Calculated properties

compound, symmetry, system, functional, remark, result
tetragonal Ta2NbMo5, #139, "(100) slab, 11.2 Å film", HSE12s, -, density of electronic states g(E) within roughly 0.2 eV on either side of the Fermi level 0.634 states/eV per atom
hexagonal Hf3Cu4Si2, #189, "(10-10) slab, 5.4 Å film", r2SCAN+SOC, -, density of electronic states g(E) within roughly 0.2 eV on either side of the Fermi level 0.722 states/eV per atom
trigonal AlNbCN, #156, -, TASK, -, density of electronic states g(E) within roughly 0.2 eV on either side of the Fermi level 0.589 states/eV per atom; Fermi velocity averaged over the Fermi surface 2.333 10⁵ m/s
orthorhombic Ti2Pt3, #63, "(001) slab, 6.9 Å film", vdW-DF-cx, -, density of electronic states g(E) within roughly 0.2 eV on either side of the Fermi level 0.669 states/eV per atom
MgY2Sc, -, "(110)-oriented film, about 7 Å thick, with Ag for the outermost Mg", r2SCAN meta-GGA, -, density of electronic states g(E) within roughly 0.2 eV on either side of the Fermi level 1.528 states/eV per atom
tetragonal VZnGa2, #119, "(100) slab, 9.1 Å film", HSE06 hybrid DFT, -, density of electronic states g(E) within roughly 0.2 eV on either side of the Fermi level 0.264 states/eV per atom; spin polarisation in the vicinity of the Fermi level -81.54 %; highest spin moment of any atom 2.296 μ_B
Nb5Ga3, -, "(101)-oriented film, about 11 Å thick, with W for the outermost Nb", HSE06 hybrid DFT, -, density of electronic states g(E) within roughly 0.2 eV on either side of the Fermi level 0.568 states/eV per atom
rhombohedral Ba2NiGe, #160, "(11-20) slab, 8.5 Å film", r2SCAN meta-GGA, -, density of electronic states g(E) within roughly 0.2 eV on either side of the Fermi level 1.008 states/eV per atom
Zr3Sn, Cmcm, "(001) surface, 10.3 Å film", LDA (VWN), -, density of electronic states g(E) within roughly 0.2 eV on either side of the Fermi level 1.335 states/eV per atom
monoclinic Co2Pt3Ni4, #12, "(100) slab, 10.4 Å film", GGA-PBEsol, -, density of electronic states g(E) within roughly 0.2 eV on either side of the Fermi level 1.263 states/eV per atom; spin polarisation in the vicinity of the Fermi level -64.48 %; highest spin moment of any atom 2.036 μ_B
Hf2GaN, R3m, "(11-20) surface, 4.8 Å film", GGA-PBEsol, -, density of electronic states g(E) within roughly 0.2 eV on either side of the Fermi level 0.585 states/eV per atom
cubic ScRhPtZn, #216, "(110) slab, 4.4 Å film", vdW-DF2, -, density of electronic states g(E) within roughly 0.2 eV on either side of the Fermi level 0.380 states/eV per atom
tetragonal MnRu5Ga4, #123, -, WC, -, density of electronic states g(E) within roughly 0.2 eV on either side of the Fermi level 0.746 states/eV per atom; spin polarisation in the vicinity of the Fermi level 16.68 %; highest spin moment of any atom 2.833 μ_B
tetragonal Ti3InAl2, #123, "(101) slab, 8.4 Å film", rev-vdW-DF2, -, density of electronic states g(E) within roughly 0.2 eV on either side of the Fermi level 1.120 states/eV per atom
Mg2Zr2Zn, I4/mmm, -, HSE06 hybrid DFT, -, density of electronic states g(E) within roughly 0.2 eV on either side of the Fermi level 0.554 states/eV per atom
monoclinic VMo4, #12, "(010) slab, 4.4 Å film", rMS-RPBEl, -, density of electronic states g(E) within roughly 0.2 eV on either side of the Fermi level 1.183 states/eV per atom
Pt2NiAg, -, "(11-20)-oriented film, about 8 Å thick", HSE06 hybrid DFT, -, density of electronic states g(E) within roughly 0.2 eV on either side of the Fermi level 0.306 states/eV per atom; spin polarisation in the vicinity of the Fermi level -23.96 %; highest spin moment of any atom 1.436 μ_B
trigonal indium(I) selenide, #164, -, DFT-LDA, -, density of electronic states g(E) within roughly 0.2 eV on either side of the Fermi level 0.299 states/eV per atom; Fermi velocity averaged over the Fermi surface 8.286 10⁵ m/s
TaPt2Pd, Pmmn, "(100) surface, 13.6 Å film", DFT-LDA, -, density of electronic states g(E) within roughly 0.2 eV on either side of the Fermi level 0.450 states/eV per atom
tetragonal BaLaBi, #139, "(100) slab, 7.4 Å film", GGA-PBEsol, -, density of electronic states g(E) within roughly 0.2 eV on either side of the Fermi level 1.234 states/eV per atom
cubic Ni2As, #225, "(111) slab, 9.3 Å film", GGA-PBEsol, -, density of electronic states g(E) within roughly 0.2 eV on either side of the Fermi level 0.796 states/eV per atom
Mn2AlSi, P4/mmm, -, MS-PBEl, -, density of electronic states g(E) within roughly 0.2 eV on either side of the Fermi level 0.709 states/eV per atom; Fermi velocity averaged over the Fermi surface 3.050 10⁵ m/s; spin polarisation in the vicinity of the Fermi level -79.87 %; highest spin moment of any atom 1.339 μ_B
tetragonal MoCo2Al, #123, "(110) slab, 7.6 Å film", HSE06 hybrid DFT, -, density of electronic states g(E) within roughly 0.2 eV on either side of the Fermi level 0.507 states/eV per atom
tetragonal Ti4Nb3, #139, "(110) slab, 4.6 Å film", HISS, -, density of electronic states g(E) within roughly 0.2 eV on either side of the Fermi level 0.963 states/eV per atom
orthorhombic V4NiGa, #65, "(010) slab, 12.4 Å film", HISS+SOC, -, density of electronic states g(E) within roughly 0.2 eV on either side of the Fermi level 0.563 states/eV per atom
Ti5Ge, Cmmm, "(100) surface, 7.8 Å film", HSE06 hybrid DFT, -, density of electronic states g(E) within roughly 0.2 eV on either side of the Fermi level 0.603 states/eV per atom
tetragonal WIr5Al4, #123, "(110) slab, 8.2 Å film", r2SCAN meta-GGA, doubtful, density of electronic states g(E) within roughly 0.2 eV on either side of the Fermi level 0.534 states/eV per atom
tetragonal ScCoC2, #129, "(100) slab, 11.6 Å film", GGA-PBEsol, -, density of electronic states g(E) within roughly 0.2 eV on either side of the Fermi level 0.277 states/eV per atom
rhombohedral Ni3AuBi8, #148, "(0001) slab, 3.7 Å film", HSE06 hybrid DFT, doubtful, density of electronic states g(E) within roughly 0.2 eV on either side of the Fermi level 0.368 states/eV per atom
tetragonal Ni5SiSe2, #139, "two-dimensional (2D) nanosheet, 2 layers", r2SCAN meta-GGA, -, density of electronic states g(E) within roughly 0.2 eV on either side of the Fermi level 0.548 states/eV per atom
hexagonal Sc6MnAs2, #189, -, GGA-PBEsol, -, density of electronic states g(E) within roughly 0.2 eV on either side of the Fermi level 0.743 states/eV per atom; VRH shear modulus G 53.34 GPa; Young's modulus E in the Hill approximation 133.4 GPa; C11 156.2 GPa; C12 65.05 GPa; C13 57.34 GPa
rhombohedral SrCa2Zn2Si2, #166, "(11-20) slab, 10.4 Å film", HSE06 hybrid DFT, -, density of electronic states g(E) within roughly 0.2 eV on either side of the Fermi level 0.419 states/eV per atom